DFT results

formula & system & method & remark & result \\
\hline
amorphous indium gallium oxide with an atomic In:Ga ratio of 1:5 & Ga atom (bonded to 4 O at 1.83 to 1.94 Å), quenched, defect-free, sample ID 5 & HSE06 on r2SCAN geometries & such values missed their lab check; a learned potential made the glass & gallium-71 quadrupolar coupling C_Q 20.1 MHz \\
amorphous gallium zinc oxide with an atomic Ga:Zn ratio of 5:1 & Ga atom (bonded to 4 O; 3.51 Å from the defect) at an O vacancy (charge 0; the missing O was bonded to 3 Ga; nearest metals Ga at 1.5 Å, Ga at 1.8 Å, Ga at 2.4 Å, Zn at 3.2 Å and Ga at 3.5 Å) & HSE06 on r2SCAN geometries & such values missed their lab check; a learned potential made the glass; the sign means little, as η is near 1 & gallium-71 quadrupolar coupling C_Q -22.0 MHz \\
amorphous gallium zinc oxide with an atomic Ga:Zn ratio of 2:1 & Ga atom (neighbours O at 1.85, 1.86, 1.90 and 1.92 Å; nearest metal Ga at 2.87 Å; 1.82 Å from the defect) at an O vacancy (charge +2; the missing O was bonded to 2 Ga and 1 Zn; nearest metals Ga at 1.8 Å, Zn at 2.3 Å, Ga at 2.4 Å, Ga at 3.1 Å and Ga at 3.1 Å) & HSE06 on r2SCAN geometries & such values missed their lab check; a learned potential made the glass & gallium-71 quadrupolar coupling C_Q 34.6 MHz; EFG asymmetry parameter η 0.14 \\